Computed values

1. Fe2O3 (space group R-3c), ε_biax = +1% in the (10-10) plane: rigid-ion Morse (force field) energy relative to the unstrained cell 2.297 meV/atom, mean in-plane stress, positive in tension 3.839 GPa
2. ordered Sn0.25Ge0.75Se, 2D sheet, under an in-plane biaxial strain of -0.8%: SevenNet-l3i5 (machine-learned potential) energy relative to the unstrained cell 0.735 meV/atom, mean in-plane stress, positive in tension -0.347 N/m
3. In4NAs3 (space group Pmm2), ε_biax = -1% in the (010) plane: CHGNet 0.3.0 (machine-learned potential) energy relative to the unstrained cell 0.683 meV/atom, mean in-plane stress, positive in tension -0.395 GPa
4. Fe2CoNi (space group P4/mmm), -2.25% biaxial strain in the (001) plane: MEAM (force field) energy relative to the unstrained cell 3.152 meV/atom, mean in-plane stress, positive in tension -1.677 GPa
5. FeCo2 (space group R3m), -3% biaxial strain in the (10-10) plane: PBEsol (remark: doubtful) energy relative to the unstrained cell 24.55 meV/atom
6. ordered Hf0.5Ti0.5O2 (space group I-4m2), ε_biax = +1.5% in the (110) plane: LDA energy relative to the unstrained cell 3.268 meV/atom, mean in-plane stress, positive in tension 2.998 GPa
7. B3 AgCl, [110] axis strained uniaxially by +2%: PBE energy relative to the unstrained cell 0.359 meV/atom, uniaxial stress, positive in tension 0.226 GPa
8. PtNiSi2 (space group Pmc21), +1% uniaxial strain along [010]: MACE-MPA-0 (machine-learned potential) energy relative to the unstrained cell 0.596 meV/atom, uniaxial stress, positive in tension 1.390 GPa
9. ordered Sn1.5Ge0.5C (space group P6_3mc), ε_biax = -1.5% in the (11-20) plane: PBEsol (remark: doubtful) energy relative to the unstrained cell 5.293 meV/atom
10. SrIn2 (space group P63/mmc), +1% uniaxial strain along [1-100]: PET-OMAD-S (machine-learned potential) energy relative to the unstrained cell 0.503 meV/atom, uniaxial stress, positive in tension 0.552 GPa
11. ordered Ga0.5Al0.5As0.5P0.5 (space group Cm), uniaxial strain ∥ [100]: +3%, transverse dimensions constant: GFN1-xTB (tight binding) energy relative to the unstrained cell 6.732 meV/atom, uniaxial stress, positive in tension 3.125 GPa
12. CdHgSSe (space group P3m1), +2% biaxial strain in the (0001) plane: PBE energy relative to the unstrained cell 5.362 meV/atom, mean in-plane stress, positive in tension 1.572 GPa
13. rutile SnO2 (space group P4_2/mnm), [001] axis strained uniaxially by -1.5%: LDA energy relative to the unstrained cell 2.798 meV/atom, uniaxial stress, positive in tension -5.142 GPa
14. Ba3ZrSn2O9 (space group Cmmm), -1.5% biaxial strain in the (001) plane: rigid-ion Morse (force field) energy relative to the unstrained cell 7.116 meV/atom, mean in-plane stress, positive in tension -5.499 GPa
15. Ag11CuSn4 (space group Pmm2), -1.2% biaxial strain in the (001) plane: PBE (remark: doubtful) energy relative to the unstrained cell 1.930 meV/atom
16. VTaCSi (space group R3m), ε_biax = +1.5% in the (0001) plane: MACE-MPA-0 (machine-learned potential) energy relative to the unstrained cell 4.586 meV/atom, mean in-plane stress, positive in tension 3.749 GPa
17. Co2GeSi (space group P21), -0.5% biaxial strain in the (001) plane: PBEsol energy relative to the unstrained cell 0.713 meV/atom, mean in-plane stress, positive in tension -1.824 GPa
18. Mg2AsCl (space group P3m1), ε_biax = -1.2% in the (0001) plane: PBE+D3(BJ) energy relative to the unstrained cell 2.263 meV/atom, mean in-plane stress, positive in tension -1.339 GPa
19. thortveitite-type In2Ge2O7, (001)-plane biaxial strain: +3%, cell clamped out of plane: PBEsol (remark: doubtful) energy relative to the unstrained cell 20.53 meV/atom
20. Cd3SeTe2 (space group P3m1), [0001] axis strained uniaxially by +1%: PBEsol energy relative to the unstrained cell 0.530 meV/atom, uniaxial stress, positive in tension 0.545 GPa
21. wolframite-type WMgO4, ε_biax = +0.8% in the (100) plane: PBEsol energy relative to the unstrained cell 0.928 meV/atom, mean in-plane stress, positive in tension 1.965 GPa
22. ordered Hf0.4Ti0.6N (space group Immm), ε_biax = -0.8% in the (001) plane: CHGNet 0.3.0 (machine-learned potential) energy relative to the unstrained cell 0.920 meV/atom, mean in-plane stress, positive in tension -1.889 GPa
23. In6NP3Sb2 (space group P3m1), [1-100] axis strained uniaxially by -2.4%: r2SCAN energy relative to the unstrained cell 3.012 meV/atom, uniaxial stress, positive in tension -1.550 GPa
24. 3R-MoS2 (space group R3m), [11-20] axis strained uniaxially by +2.4%: GFN1-xTB (tight binding) (remark: doubtful: it relaxed to a cell whose proportions differ from the given one's by over 8%) energy relative to the unstrained cell 4.088 meV/atom, uniaxial stress, positive in tension 2.991 GPa
25. 2H-WSe2 (space group P6_3/mmc), ε_biax = -1.6% in the (0001) plane: LDA energy relative to the unstrained cell 8.360 meV/atom, mean in-plane stress, positive in tension -4.220 GPa
26. ordered PtPdGe0.5Si0.5 (space group Cm), [010] axis strained uniaxially by -2.4%: PET-MAD-S 1.6 (machine-learned potential) (remark: doubtful) energy relative to the unstrained cell 1.490 meV/atom, uniaxial stress, positive in tension -1.168 GPa
27. ε-InSe, ε_biax = -2.4% in the (0001) plane: RPBE+D3 energy relative to the unstrained cell 8.388 meV/atom, mean in-plane stress, positive in tension -1.881 GPa
28. ScGe2SbTe5 (space group P3m1), (0001)-plane biaxial strain: -3%, cell clamped out of plane: rev-vdW-DF2 energy relative to the unstrained cell 18.62 meV/atom, mean in-plane stress, positive in tension -3.584 GPa
29. AlGaInP3 (space group P3m1), ε_biax = +1% in the (0001) plane: GFN1-xTB (tight binding) energy relative to the unstrained cell 1.878 meV/atom, mean in-plane stress, positive in tension 1.304 GPa
30. AuInS3 (space group C2/c), ε_biax = -2.4% in the (100) plane: PBE energy relative to the unstrained cell 4.528 meV/atom, mean in-plane stress, positive in tension -1.355 GPa
31. Ga2Ni9Nb (space group P4/mmm), (001)-plane biaxial strain: +2%, cell clamped out of plane: PBEsol energy relative to the unstrained cell 11.62 meV/atom, mean in-plane stress, positive in tension 8.411 GPa
32. ordered Mo0.5W0.5O3 (space group P4/mmm), (001)-plane biaxial strain: +1.5%, cell clamped out of plane: LDA energy relative to the unstrained cell 12.92 meV/atom, mean in-plane stress, positive in tension 9.822 GPa